DFT results

Calculations on FeTcI6 (Pm) with r²SCAN+rVV10 yield a spin polarisation of a current along its best direction of 0.0 %, a largest altermagnetic splitting of 0.00 eV, a mean altermagnetic splitting of 0.000 eV and a lead of the best altermagnetic order over the best other of -55.7 meV per magnetic atom.

With r²SCAN+U, we obtain for Cs4KLiFe2F12 (R-3m) a spin polarisation of a current along its best direction of 0.0 %, a largest altermagnetic splitting of 0.00 eV and a mean altermagnetic splitting of 0.000 eV.

Calculations on VTcI6 (P42/m) with r²SCAN+rVV10 yield a spin polarisation of a current along its best direction of 0.0 %, a largest altermagnetic splitting of 0.00 eV, a mean altermagnetic splitting of 0.000 eV and a lead of the best altermagnetic order over the best other of -3.8 meV per magnetic atom.

With r²SCAN+rVV10, we obtain for Rb2TcNCl5 (Pnma) a spin polarisation of a current along its best direction of 0.0 %, a largest altermagnetic splitting of 0.00 eV, a mean altermagnetic splitting of 0.000 eV and a lead of the best altermagnetic order over the best other of -2.6 meV per magnetic atom.

With r²SCAN+U, we obtain for CoMnTeO6 (P42nm) a spin polarisation of a current along its best direction of 0.0 %, a largest altermagnetic splitting of 0.00 eV, a mean altermagnetic splitting of 0.000 eV and a lead of the best altermagnetic order over the best other of -19.7 meV per magnetic atom.

With DFT (r2SCAN), we obtain for Lu2AgRuO6 (Pnnm) a spin polarisation of a current along its best direction of 0.0 %, a largest altermagnetic splitting of 0.00 eV, a mean altermagnetic splitting of 0.000 eV and a lead of the best altermagnetic order over the best other of -16.4 meV per magnetic atom.

With r²SCAN+U, we obtain for MnFeAsO6 (P42nm) a spin polarisation of a current along its best direction of 0.0 %, a largest altermagnetic splitting of 0.00 eV, a mean altermagnetic splitting of 0.000 eV and a lead of the best altermagnetic order over the best other of -13.6 meV per magnetic atom.

With DFT (r2SCAN), we obtain for ZnMn2O3 (Cmc21) a spin polarisation of a current along its best direction of 0.0 %, a largest altermagnetic splitting of 0.00 eV, a mean altermagnetic splitting of 0.000 eV and a lead of the best altermagnetic order over the best other of -1.4 meV per magnetic atom.

With r²SCAN+U+rVV10, we obtain for CsCoBr3 (P63/mmc) a spin polarisation of a current along its best direction of 0.0 %, a largest altermagnetic splitting of 0.00 eV, a mean altermagnetic splitting of 0.000 eV and a lead of the best altermagnetic order over the best other of -0.7 meV per magnetic atom.

With DFT (r2SCAN), we obtain for NaMn2HO2 (Imm2) a spin polarisation of a current along its best direction of 0.0 %, a largest altermagnetic splitting of 0.00 eV, a mean altermagnetic splitting of 0.000 eV and a lead of the best altermagnetic order over the best other of -53.2 meV per magnetic atom.

Calculations on HgMn(SCN)4 (I-4) with DFT (r2SCAN) yield a spin polarisation of a current along its best direction of 0.0 %, a largest altermagnetic splitting of 0.00 eV and a mean altermagnetic splitting of 0.000 eV.

With r²SCAN+U, we obtain for Li3MnFe2F12 (P21/c) a spin polarisation of a current along its best direction of 0.0 %, a largest altermagnetic splitting of 0.00 eV, a mean altermagnetic splitting of 0.000 eV and a lead of the best altermagnetic order over the best other of -0.3 meV per magnetic atom.

Calculations on SrCuF4 (I4/mcm) with DFT (r2SCAN) yield a spin polarisation of a current along its best direction of 0.0 %, a largest altermagnetic splitting of 0.00 eV, a mean altermagnetic splitting of 0.000 eV and a lead of the best altermagnetic order over the best other of -1.2 meV per magnetic atom.

With r²SCAN+U, we obtain for MnTa2O6 (P42/mnm) a spin polarisation of a current along its best direction of 0.0 %, a largest altermagnetic splitting of 0.00 eV, a mean altermagnetic splitting of 0.000 eV and a lead of the best altermagnetic order over the best other of -4.5 meV per magnetic atom.

Calculations on CsMnPdF6 (P41) with r²SCAN+rVV10 yield a spin polarisation of a current along its best direction of 0.0 %, a largest altermagnetic splitting of 0.00 eV, a mean altermagnetic splitting of 0.000 eV and a lead of the best altermagnetic order over the best other of -6.9 meV per magnetic atom.

With DFT (r2SCAN), we obtain for O3-KCrO2 a spin polarisation of a current along its best direction of 0.0 %, a largest altermagnetic splitting of 0.00 eV and a mean altermagnetic splitting of 0.000 eV.